Relaxed structures from a DFT study of interstitial C near the interface of nitrided SiO2 on the polar faces of 4H-SiC

They can include metastable forms and reference structures, such as a clean host or a free molecule. Learned potentials proposed many of the starting structures, and made any amorphous part.

A periodic cell (C84H3N13O62Si122, charge +2), relaxed in HSE06:
284
Lattice="11.0972 0 0 -0.4268 11.089 0 -0.4669 -0.38 26.8402" pbc="T T T"
C 7.997 0.685 0.513
C 2.037 2.046 0.709
C 3.297 7.275 0.686
C 0.22 7.921 0.668
C 10.142 2.924 0.773
C 6.347 6.503 0.75
N 10.583 10.927 0.843
N 5.009 1.362 0.925
C 1.224 5.043 0.869
N 8.384 8.775 0.895
N 5.417 9.553 0.879
N 2.473 10.227 0.948
N 7.099 3.596 0.974
N 4.202 4.271 0.991
N 9.255 5.814 1.015
Si 9.773 1.089 1.204
Si 7.112 9.996 1.236
Si 1.6 0.3 1.328
Si 6.679 1.884 1.296
Si 5.034 7.839 1.277
Si 2.005 8.53 1.326
Si 10.068 9.26 1.267
Si 3.76 2.577 1.354
Si 0.773 3.316 1.409
Si 8.786 4.132 1.382
Si 5.845 4.77 1.434
Si 2.953 5.506 1.423
Si 8.052 7.068 1.397
Si 4.151 10.738 1.359
Si -0.147 6.233 1.46
C 9.745 1.067 3.093
C 1.596 0.355 3.232
C 6.713 1.839 3.219
C 4.999 7.763 3.201
C 2.001 8.482 3.229
C 10.145 9.215 3.192
C 7.137 10.02 3.185
C 3.718 2.578 3.259
C 0.747 3.32 3.292
C 8.84 4.07 3.284
C 5.86 4.818 3.312
C 2.886 5.553 3.298
C -0.116 6.269 3.32
C 7.986 7.046 3.279
C 4.154 10.723 3.254
Si 8.465 2.285 3.568
Si 0.329 1.58 3.837
Si 8.859 10.449 3.798
Si 6.282 0.129 3.87
Si 3.295 0.856 3.88
Si 5.422 3.085 3.884
Si 2.455 3.822 3.905
Si 10.551 4.549 3.915
Si 7.556 5.326 3.909
Si 4.582 6.06 3.906
Si 1.596 6.776 3.905
Si 9.698 7.523 3.894
Si 6.699 8.291 3.854
Si 3.715 8.994 3.86
Si 0.735 9.721 3.86
C 8.706 2.024 5.426
C 8.847 10.424 5.729
C 6.272 0.162 5.792
C 3.296 0.872 5.782
C 0.34 1.595 5.751
C 5.363 3.127 5.785
C 2.412 3.844 5.793
C 10.522 4.572 5.812
C 7.515 5.398 5.8
C 4.564 6.075 5.795
C 1.585 6.792 5.797
C 9.686 7.525 5.787
C 6.678 8.315 5.767
C 3.707 9.004 5.771
C 0.731 9.728 5.766
C 8.024 2.744 6.189
Si 1.614 0.346 6.401
Si 9.882 0.911 6.438
Si 3.66 2.61 6.419
Si 0.719 3.338 6.42
Si 5.817 4.855 6.439
Si 2.864 5.569 6.422
Si -0.116 6.322 6.42
Si 7.962 7.117 6.427
Si 4.984 7.793 6.425
Si 2.009 8.51 6.427
Si 10.141 9.218 6.416
Si 7.122 10.011 6.42
Si 4.121 10.714 6.423
Si 6.405 1.837 6.566
Si 8.842 4.395 6.559
C 1.575 0.37 8.276
C 9.674 1.117 8.259
C 3.713 2.611 8.294
C 0.723 3.344 8.288
C 5.834 4.835 8.317
C 2.868 5.57 8.295
C -0.14 6.323 8.293
C 7.973 7.066 8.318
C 4.984 7.788 8.311
C 2 8.517 8.32
C 10.113 9.268 8.305
C 7.117 10.007 8.302
C 4.126 10.734 8.316
C 6.66 1.87 8.382
C 8.821 4.143 8.361
Si 2.017 2.085 8.902
Si 10.094 2.857 8.881
Si 1.157 5.109 8.904
Si -0.114 -0.107 8.959
Si 7.968 0.627 8.954
Si 4.94 1.363 8.998
Si 7.102 3.624 8.985
Si 4.126 4.338 8.966
Si 9.272 5.864 8.997
Si 6.261 6.565 8.962
Si 3.28 7.286 8.969
Si 0.292 8.033 8.969
Si 8.404 8.79 8.957
Si 5.407 9.501 8.962
Si 2.418 10.236 8.97
C 10.07 2.844 10.716
C -0.121 -0.085 10.844
C 7.977 0.648 10.833
C 2.031 2.077 10.752
C 1.153 5.12 10.755
C 6.265 6.558 10.846
C 8.404 8.796 10.838
C 4.968 1.375 10.863
C 7.124 3.614 10.852
C 4.135 4.339 10.863
C 9.264 5.826 10.867
C 3.269 7.28 10.865
C 0.27 8.03 10.865
C 5.402 9.496 10.851
C 2.41 10.239 10.87
Si 0.72 3.347 11.158
Si 1.58 0.406 11.523
Si 9.698 1.156 11.454
Si 6.684 1.885 11.462
Si 3.684 2.616 11.488
Si 8.856 4.079 11.462
Si 5.849 4.839 11.504
Si 2.833 5.552 11.507
Si -0.124 6.292 11.518
Si 7.975 7.068 11.462
Si 4.973 7.762 11.51
Si 1.975 8.505 11.5
Si 10.108 9.291 11.493
Si 7.106 10.012 11.47
Si 4.124 10.731 11.485
C 0.719 3.342 12.876
C 9.716 1.183 13.338
C 6.671 1.897 13.317
C 7.985 7.076 13.312
C 7.096 10.023 13.344
C 3.672 2.627 13.381
C 8.893 4.062 13.364
C 5.894 4.845 13.402
C 2.812 5.513 13.432
C 4.956 7.733 13.42
C 1.956 8.496 13.373
C 10.101 9.326 13.388
C 4.124 10.722 13.361
C 1.58 0.429 13.494
C -0.137 6.265 13.452
Si 0.347 1.853 13.902
Si 8.394 2.369 13.937
Si 2.196 3.749 13.897
Si -0.384 4.395 13.914
Si 7.654 5.346 13.937
Si 3.67 8.993 13.94
Si 6.243 0.174 13.96
Si 3.323 0.901 14.018
Si 5.409 3.141 14.006
Si 9.666 7.597 13.971
Si 6.685 8.279 13.984
Si 8.79 10.566 13.954
Si 4.539 5.973 14.071
Si 1.558 6.747 14.097
Si 0.708 9.752 14.079
C 0.722 3.308 15.189
O 7.958 5.468 15.539
H 6.695 8.282 15.462
O 3.632 0.984 15.632
O 8.38 2.2 15.568
O 3.473 8.954 15.554
O 8.537 10.753 15.578
N 6.29 0.427 15.691
O 4.539 5.683 15.701
N 9.494 7.794 15.673
N 5.365 3.117 15.755
N 0.728 9.436 15.813
N 1.63 6.81 15.862
Si 7.911 0.766 16.202
Si 5.047 1.481 16.303
H 0.707 3.277 16.276
Si 2.122 8.451 16.3
Si 8.991 6.333 16.439
Si 5.009 4.508 16.748
O 10.366 5.459 16.678
Si -0.626 8.789 16.704
Si 0.61 6.268 17.18
O 6.131 5.183 17.707
O 0.026 7.694 17.717
O 7.904 0.875 17.774
O 3.918 3.943 17.841
O 8.23 6.773 17.759
O 2.579 8.443 17.821
O 9.774 9.713 17.824
O 4.899 1.532 17.912
Si 6.883 6.349 18.533
O 1.159 5.664 18.597
O 5.967 7.672 18.695
O 0.292 0.665 18.83
Si 3.995 2.602 18.764
O 2.518 1.998 18.975
Si 10.02 10.488 19.218
Si 7.622 0.38 19.277
O 6.037 10.332 19.32
Si 2.469 8.862 19.362
O 2.078 10.428 19.386
Si 1.729 0.747 19.576
Si 5.537 8.834 19.738
O 9.009 -0.235 19.78
O 7.452 5.803 19.933
Si 0.693 6.376 20.021
O 3.949 8.774 19.983
O 7.408 1.725 20.14
O 10.157 6.203 20.124
O 1.432 7.838 20.085
O 4.63 2.817 20.222
O -0.373 9.822 20.555
Si 8.819 5.505 20.746
O 8.936 3.879 20.854
O 6.216 8.446 21.145
O 1.424 0.87 21.176
Si 7.927 2.7 21.332
O 1.217 5.655 21.381
Si 5.141 2.614 21.735
Si 0.219 10.677 21.821
O 6.561 3.373 21.906
O 5.433 1.068 22.147
O 7.616 10.406 22.148
O 8.584 6.109 22.219
O 8.658 1.825 22.489
Si 6.618 9.197 22.495
O 10.54 0.042 22.775
O 4.01 3.116 22.759
O 1.266 9.906 22.794
Si 8.984 0.318 22.974
Si 1.319 5.77 22.979
O 5.34 9.811 23.262
O 2.374 6.899 23.449
O 7.349 8.149 23.439
Si 5.285 0.232 23.518
O 1.848 4.361 23.535
Si 7.744 6.601 23.48
O 6.413 5.7 23.683
O -0.067 6.118 23.729
O 3.732 0.204 23.877
Si 3.203 3.661 24.027
Si 2.043 10.344 24.146
O 8.631 0.011 24.549
O 4.601 7.313 24.729
O 6.138 0.876 24.767
O 4.205 4.68 24.788
Si 5.305 5.856 24.829
O 8.656 6.534 24.799
Si 3.002 7.515 24.788
O 2.562 9.042 24.93
O 1.528 0.124 25.132
O 2.666 2.541 25.074
Si 10.143 6.047 25.069
O -0.034 2.158 25.202
O 8.281 2.366 25.346
Si 7.605 0.865 25.463
O 9.996 4.471 25.47
Si 1.445 1.649 25.655
Si 9.752 2.91 25.786
O 2.538 6.704 26.133
O -0.274 7.118 26.127
O 6.127 5.842 26.223
H 0.795 4.675 26.62

A periodic cell (C84H3N13O62Si122, charge +1, net moment 1 μB), relaxed in HSE06:
284
Lattice="11.0972 0 0 -0.4268 11.089 0 -0.4669 -0.38 26.8402" pbc="T T T"
C 8.005 0.693 0.518
C 2.046 2.05 0.715
C 3.307 7.279 0.693
C 0.231 7.927 0.672
C 10.146 2.931 0.779
C 6.353 6.512 0.756
N 10.597 10.931 0.839
N 5.021 1.369 0.933
C 1.23 5.047 0.872
N 8.393 8.786 0.895
N 5.426 9.558 0.884
N 7.105 3.608 0.969
N 4.207 4.276 0.992
N 9.265 5.83 1.002
N 2.486 10.232 0.952
Si 9.782 1.092 1.217
Si 7.122 10.005 1.249
Si 1.61 0.303 1.34
Si 6.693 1.896 1.321
Si 5.042 7.847 1.29
Si 2.016 8.536 1.334
Si 10.078 9.267 1.274
Si 3.772 2.581 1.368
Si 0.777 3.32 1.42
Si 8.789 4.148 1.392
Si 5.853 4.775 1.442
Si 2.959 5.509 1.431
Si 8.061 7.079 1.401
Si 4.164 10.748 1.373
Si -0.141 6.24 1.466
C 9.759 1.063 3.088
C 1.608 0.357 3.237
C 6.742 1.858 3.227
C 5.005 7.77 3.208
C 2.012 8.486 3.233
C 10.155 9.216 3.193
C 7.145 10.03 3.19
C 3.729 2.583 3.267
C 0.751 3.321 3.296
C 8.841 4.1 3.271
C 5.863 4.826 3.315
C 2.891 5.556 3.302
C -0.108 6.273 3.321
C 7.99 7.06 3.277
C 4.172 10.733 3.265
Si 8.511 2.311 3.623
Si 0.331 1.577 3.849
Si 8.868 10.452 3.81
Si 6.305 0.154 3.887
Si 3.307 0.86 3.89
Si 5.441 3.088 3.899
Si 2.459 3.822 3.913
Si 10.549 4.55 3.92
Si 7.557 5.342 3.913
Si 4.585 6.064 3.912
Si 1.6 6.779 3.909
Si 9.704 7.526 3.897
Si 6.706 8.303 3.86
Si 3.725 9.004 3.868
Si 0.743 9.723 3.866
C 8.788 2.026 5.403
C 8.867 10.374 5.733
C 6.289 0.178 5.807
C 3.307 0.871 5.789
C 0.354 1.57 5.758
C 5.366 3.13 5.797
C 2.407 3.839 5.798
C 10.51 4.564 5.811
C 7.497 5.446 5.797
C 4.557 6.079 5.799
C 1.583 6.788 5.801
C 9.691 7.51 5.789
C 6.675 8.328 5.77
C 3.712 9.01 5.778
C 0.74 9.72 5.77
C 8.017 2.746 6.168
Si 1.62 0.341 6.401
Si 9.847 0.9 6.395
Si 3.67 2.61 6.42
Si 0.704 3.322 6.41
Si 5.818 4.861 6.434
Si 2.86 5.564 6.421
Si -0.122 6.303 6.416
Si 7.958 7.129 6.423
Si 4.986 7.796 6.425
Si 2.014 8.506 6.427
Si 10.147 9.199 6.414
Si 7.132 10.018 6.416
Si 4.14 10.724 6.426
Si 8.791 4.368 6.51
Si 6.467 1.864 6.588
C 9.665 1.106 8.244
C 1.574 0.363 8.279
C 3.707 2.607 8.3
C 0.714 3.337 8.286
C 8.808 4.138 8.341
C 5.83 4.834 8.318
C 2.863 5.565 8.297
C -0.144 6.316 8.292
C 7.969 7.068 8.318
C 4.981 7.786 8.314
C 1.998 8.511 8.323
C 10.114 9.259 8.307
C 7.116 10.005 8.306
C 4.123 10.73 8.323
C 6.636 1.863 8.418
Si -0.124 -0.109 8.944
Si 2.011 2.081 8.896
Si 10.077 2.85 8.858
Si 1.15 5.1 8.896
Si 7.961 0.629 8.951
Si 4.936 1.36 9.006
Si 7.098 3.617 8.98
Si 4.123 4.333 8.962
Si 9.263 5.85 8.979
Si 6.259 6.562 8.957
Si 3.277 7.282 8.965
Si 0.288 8.025 8.964
Si 8.403 8.787 8.953
Si 5.406 9.5 8.959
Si 2.416 10.231 8.968
C 10.061 2.84 10.705
C -0.127 -0.089 10.839
C 7.972 0.643 10.837
C 2.023 2.073 10.751
C 1.148 5.114 10.752
C 6.261 6.554 10.847
C 8.4 8.792 10.839
C 4.955 1.369 10.875
C 7.117 3.611 10.854
C 4.13 4.334 10.865
C 9.258 5.821 10.859
C 3.265 7.275 10.866
C 0.266 8.024 10.865
C 5.397 9.493 10.854
C 2.405 10.233 10.872
Si 0.71 3.341 11.148
Si 9.692 1.152 11.444
Si 1.573 0.401 11.514
Si 6.677 1.881 11.457
Si 3.676 2.611 11.486
Si 8.85 4.074 11.451
Si 5.844 4.835 11.498
Si 2.827 5.547 11.501
Si -0.131 6.286 11.508
Si 7.972 7.063 11.454
Si 4.969 7.759 11.505
Si 1.97 8.499 11.497
Si 10.104 9.288 11.485
Si 7.102 10.008 11.466
Si 4.117 10.726 11.486
C 0.712 3.337 12.87
C 9.71 1.18 13.335
C 6.665 1.893 13.317
C 7.981 7.071 13.31
C 7.092 10.019 13.345
C 3.665 2.624 13.384
C 8.887 4.058 13.36
C 5.888 4.842 13.403
C 2.806 5.509 13.432
C -0.143 6.26 13.449
C 4.952 7.728 13.42
C 1.952 8.491 13.375
C 10.097 9.322 13.387
C 4.118 10.716 13.365
C 1.574 0.425 13.494
Si 0.34 1.849 13.896
Si 8.389 2.365 13.931
Si 2.188 3.745 13.892
Si -0.391 4.39 13.905
Si 7.649 5.341 13.931
Si 3.666 8.987 13.938
Si 8.786 10.563 13.949
Si 6.238 0.17 13.956
Si 3.317 0.897 14.017
Si 5.403 3.137 14.002
Si 9.662 7.593 13.965
Si 6.681 8.274 13.98
Si 4.534 5.968 14.067
Si 1.551 6.741 14.092
Si 0.704 9.749 14.075
C 0.714 3.306 15.184
O 7.953 5.464 15.538
H 6.692 8.273 15.459
O 3.627 0.98 15.634
O 8.376 2.198 15.565
O 3.471 8.945 15.556
O 8.535 10.749 15.577
N 6.286 0.423 15.692
O 4.534 5.681 15.701
N 9.494 7.789 15.672
N 5.361 3.114 15.756
N 0.725 9.433 15.813
N 1.622 6.804 15.862
Si 7.908 0.764 16.195
Si 5.043 1.477 16.299
H 0.698 3.277 16.271
Si 2.117 8.445 16.295
Si 8.985 6.33 16.435
Si 5.004 4.505 16.743
O 10.357 5.455 16.689
Si -0.628 8.785 16.7
Si 0.604 6.266 17.179
O 6.123 5.181 17.709
O 0.021 7.691 17.719
O 7.904 0.873 17.77
O 3.916 3.941 17.843
O 8.222 6.775 17.754
O 2.574 8.437 17.818
O 9.774 9.71 17.824
O 4.896 1.528 17.911
Si 6.878 6.348 18.529
O 1.156 5.664 18.6
O 5.961 7.671 18.698
O 0.284 0.667 18.83
Si 3.992 2.598 18.76
O 2.513 1.996 18.969
Si 10.016 10.486 19.216
Si 7.619 0.38 19.271
O 6.032 10.333 19.316
Si 2.463 8.861 19.356
O 2.07 10.427 19.377
Si 1.723 0.748 19.572
Si 5.532 8.836 19.738
O 9.003 -0.241 19.776
O 7.448 5.805 19.931
Si 0.689 6.377 20.022
O 3.943 8.778 19.979
O 7.407 1.724 20.134
O 10.152 6.204 20.123
O 1.428 7.84 20.085
O 4.623 2.807 20.221
O -0.375 9.826 20.557
Si 8.814 5.505 20.746
O 8.931 3.878 20.848
O 6.209 8.452 21.145
O 1.423 0.873 21.171
Si 7.922 2.7 21.328
O 1.212 5.66 21.384
Si 5.137 2.612 21.735
Si 0.216 10.683 21.824
O 6.556 3.377 21.895
O 5.44 1.07 22.149
O 7.621 10.404 22.145
O 8.582 6.107 22.218
O 8.651 1.826 22.484
Si 6.619 9.199 22.496
O 10.537 0.052 22.773
O 4.006 3.117 22.756
O 1.266 9.916 22.794
Si 8.979 0.321 22.98
Si 1.315 5.775 22.985
O 5.344 9.816 23.264
O 7.351 8.147 23.433
Si 5.292 0.237 23.525
O 1.851 4.365 23.531
Si 7.747 6.599 23.485
O 2.366 6.907 23.451
O 6.419 5.696 23.686
O -0.072 6.118 23.731
O 3.735 0.209 23.869
Si 3.203 3.663 24.029
Si 2.046 10.352 24.148
O 8.624 0.009 24.548
O 4.603 7.316 24.697
O 6.144 0.882 24.769
O 4.208 4.683 24.78
Si 5.307 5.861 24.83
O 8.662 6.54 24.8
Si 3.006 7.52 24.788
O 2.569 9.048 24.922
O 1.533 0.131 25.13
O 2.666 2.543 25.07
Si 10.147 6.048 25.082
O -0.028 2.161 25.207
O 8.291 2.363 25.342
Si 7.608 0.866 25.48
O 9.999 4.47 25.463
Si 1.448 1.653 25.669
Si 9.756 2.911 25.799
O 2.558 6.711 26.134
O -0.264 7.122 26.126
O 6.122 5.861 26.222
H 0.801 4.675 26.623

A periodic cell (C84H3N13O62Si122, net moment 2 μB), relaxed in HSE06:
284
Lattice="11.0972 0 0 -0.4268 11.089 0 -0.4669 -0.38 26.8402" pbc="T T T"
C 8.003 0.682 0.521
C 2.042 2.039 0.717
C 3.309 7.269 0.702
C 0.232 7.911 0.683
C 10.145 2.919 0.781
C 6.352 6.503 0.766
N 10.602 10.911 0.826
N 5.013 1.357 0.926
C 1.228 5.035 0.878
N 8.394 8.771 0.9
N 5.427 9.547 0.886
N 2.485 10.217 0.95
N 7.102 3.597 0.97
N 4.207 4.266 0.994
N 9.263 5.814 1.01
Si 9.788 1.075 1.222
Si 1.608 0.287 1.345
Si 6.685 1.888 1.334
Si 5.044 7.838 1.306
Si 2.015 8.524 1.344
Si 10.08 9.254 1.283
Si 7.124 9.994 1.26
Si 3.769 2.57 1.376
Si 0.773 3.308 1.431
Si 8.786 4.128 1.417
Si 2.958 5.497 1.44
Si 8.062 7.064 1.417
Si 4.162 10.737 1.379
Si 5.853 4.763 1.454
Si -0.145 6.224 1.481
C 9.769 1.045 3.072
C 1.61 0.346 3.237
C 6.721 1.849 3.222
C 5.006 7.763 3.216
C 2.012 8.474 3.239
C 10.157 9.202 3.197
C 7.148 10.023 3.194
C 3.721 2.576 3.268
C 0.746 3.311 3.301
C 8.833 4.068 3.284
C 5.862 4.819 3.322
C 2.889 5.548 3.307
C -0.113 6.256 3.333
C 7.989 7.045 3.288
C 4.17 10.722 3.266
Si 8.496 2.26 3.665
Si 8.874 10.45 3.817
Si 6.305 0.15 3.892
Si 3.307 0.852 3.894
Si 0.33 1.565 3.857
Si 5.433 3.083 3.913
Si 2.451 3.813 3.92
Si 10.533 4.528 3.937
Si 7.56 5.317 3.938
Si 4.586 6.056 3.919
Si 1.596 6.767 3.917
Si 9.703 7.514 3.908
Si 6.71 8.297 3.87
Si 3.725 8.998 3.875
Si 0.743 9.714 3.872
C 8.799 1.958 5.391
C 8.887 10.371 5.738
C 6.29 0.188 5.804
C 3.318 0.866 5.792
C 0.402 1.558 5.762
C 5.303 3.144 5.8
C 2.389 3.844 5.803
C 10.499 4.552 5.824
C 7.498 5.45 5.816
C 4.554 6.086 5.804
C 1.579 6.785 5.807
C 9.694 7.504 5.797
C 6.68 8.338 5.776
C 3.714 9.012 5.783
C 0.747 9.714 5.774
C 7.98 2.775 6.105
Si 1.639 0.337 6.4
Si 9.869 0.929 6.372
Si 3.649 2.615 6.42
Si 0.697 3.315 6.41
Si 5.814 4.857 6.43
Si 2.857 5.563 6.421
Si -0.131 6.288 6.42
Si 7.958 7.127 6.428
Si 4.991 7.8 6.424
Si 2.016 8.503 6.427
Si 10.151 9.197 6.413
Si 7.144 10.036 6.407
Si 4.155 10.731 6.423
Si 6.479 1.916 6.536
Si 8.77 4.315 6.526
C 9.675 1.117 8.239
C 1.581 0.363 8.284
C 3.7 2.611 8.304
C 0.714 3.341 8.292
C 5.829 4.839 8.321
C 2.864 5.569 8.301
C -0.142 6.321 8.3
C 7.972 7.078 8.327
C 4.985 7.791 8.317
C 2.002 8.515 8.326
C 10.119 9.263 8.31
C 7.121 10.015 8.303
C 4.128 10.735 8.323
C 6.635 1.875 8.393
C 8.813 4.164 8.367
Si -0.124 -0.099 8.935
Si 7.963 0.649 8.926
Si 2.009 2.083 8.895
Si 10.071 2.86 8.855
Si 1.149 5.103 8.895
Si 8.405 8.797 8.948
Si 4.945 1.37 8.99
Si 7.104 3.62 8.968
Si 4.124 4.335 8.958
Si 9.263 5.858 8.986
Si 6.262 6.566 8.953
Si 3.281 7.285 8.962
Si 0.291 8.03 8.961
Si 5.412 9.509 8.952
Si 2.422 10.236 8.964
C 10.063 2.847 10.709
C -0.124 -0.083 10.838
C 7.973 0.653 10.827
C 2.023 2.078 10.755
C 1.149 5.119 10.756
C 6.263 6.561 10.849
C 8.402 8.801 10.84
C 4.958 1.376 10.869
C 7.117 3.618 10.853
C 4.13 4.339 10.866
C 9.262 5.834 10.871
C 3.268 7.28 10.869
C 0.27 8.031 10.868
C 5.401 9.499 10.852
C 2.409 10.238 10.874
Si 0.71 3.346 11.145
Si 9.692 1.159 11.436
Si 6.679 1.888 11.447
Si 8.85 4.083 11.444
Si 1.574 0.406 11.508
Si 3.678 2.615 11.479
Si 5.847 4.84 11.493
Si 2.829 5.552 11.497
Si -0.129 6.293 11.507
Si 7.974 7.073 11.453
Si 4.973 7.766 11.5
Si 1.974 8.505 11.494
Si 10.106 9.295 11.48
Si 7.106 10.02 11.456
Si 4.121 10.734 11.478
C 0.715 3.343 12.869
C 9.711 1.186 13.333
C 6.667 1.899 13.314
C 7.981 7.079 13.313
C 7.094 10.027 13.341
C 3.667 2.629 13.383
C 8.889 4.065 13.361
C 5.89 4.848 13.403
C 2.809 5.515 13.434
C 4.954 7.735 13.421
C 1.954 8.496 13.378
C 10.099 9.328 13.388
C 4.12 10.723 13.363
C 1.575 0.43 13.495
C -0.14 6.266 13.454
Si 6.239 0.177 13.949
Si 0.341 1.854 13.893
Si 8.391 2.372 13.926
Si 2.191 3.75 13.889
Si -0.389 4.395 13.901
Si 7.651 5.348 13.929
Si 3.669 8.994 13.936
Si 8.788 10.57 13.943
Si 3.318 0.903 14.012
Si 5.405 3.142 13.995
Si 9.664 7.599 13.962
Si 6.683 8.284 13.976
Si 4.537 5.975 14.064
Si 1.554 6.746 14.09
Si 0.705 9.756 14.071
C 0.715 3.311 15.183
O 7.954 5.469 15.539
H 6.694 8.289 15.456
O 3.627 0.984 15.634
O 8.376 2.203 15.563
O 3.474 8.952 15.557
O 8.536 10.754 15.576
N 6.287 0.427 15.689
O 4.538 5.688 15.703
N 9.497 7.793 15.673
N 5.362 3.118 15.754
N 0.727 9.44 15.815
N 1.623 6.81 15.866
Si 7.908 0.768 16.188
Si 5.045 1.481 16.293
H 0.699 3.282 16.271
Si 2.119 8.451 16.291
Si 8.986 6.335 16.432
Si 5.006 4.508 16.738
O 10.356 5.461 16.698
Si -0.625 8.789 16.698
Si 0.604 6.274 17.18
O 6.124 5.18 17.71
O 0.022 7.698 17.724
O 7.905 0.875 17.765
O 3.919 3.944 17.844
O 8.222 6.779 17.754
O 2.573 8.447 17.818
O 9.774 9.713 17.824
O 4.897 1.53 17.908
Si 6.88 6.348 18.526
O 1.155 5.67 18.603
O 5.96 7.67 18.698
O 0.287 0.669 18.827
Si 3.996 2.599 18.757
O 2.516 1.999 18.97
Si 10.017 10.49 19.214
Si 7.62 0.383 19.265
O 6.035 10.333 19.314
Si 2.463 8.865 19.356
O 2.074 10.432 19.386
Si 1.724 0.752 19.574
Si 5.534 8.836 19.737
O 9.005 -0.233 19.774
O 7.449 5.806 19.93
Si 0.687 6.381 20.025
O 3.945 8.78 19.978
O 7.405 1.727 20.129
O 10.15 6.207 20.125
O 1.429 7.844 20.087
O 4.624 2.805 20.221
O -0.375 9.831 20.555
Si 8.813 5.505 20.748
O 8.93 3.877 20.845
O 6.211 8.451 21.142
O 1.417 0.88 21.171
Si 7.92 2.699 21.326
O 1.207 5.665 21.387
Si 5.136 2.61 21.736
Si 0.214 10.687 21.825
O 6.555 3.378 21.891
O 5.446 1.069 22.148
O 7.624 10.399 22.142
O 8.578 6.103 22.22
O 8.648 1.821 22.479
Si 6.621 9.196 22.497
O 10.533 0.053 22.772
O 4.005 3.111 22.755
O 1.267 9.918 22.788
Si 8.975 0.318 22.985
Si 1.309 5.772 22.991
O 5.345 9.815 23.258
O 7.35 8.141 23.43
Si 5.295 0.236 23.527
O 1.853 4.36 23.522
Si 7.747 6.593 23.493
O 2.356 6.906 23.455
O 6.421 5.688 23.692
O -0.079 6.107 23.734
O 3.736 0.209 23.857
Si 3.2 3.657 24.032
Si 2.047 10.353 24.146
O 8.615 0 24.547
O 4.601 7.309 24.675
O 6.145 0.878 24.767
O 4.208 4.678 24.776
Si 5.306 5.857 24.836
O 8.665 6.54 24.802
Si 3.007 7.517 24.791
O 2.575 9.048 24.912
O 1.531 0.131 25.12
O 2.661 2.536 25.066
Si 10.146 6.038 25.094
O -0.03 2.157 25.206
O 8.293 2.35 25.338
Si 7.607 0.857 25.495
O 9.991 4.46 25.459
Si 1.444 1.648 25.679
Si 9.754 2.902 25.811
O 2.568 6.71 26.136
O -0.26 7.109 26.132
O 6.114 5.867 26.226
H 0.799 4.665 26.629
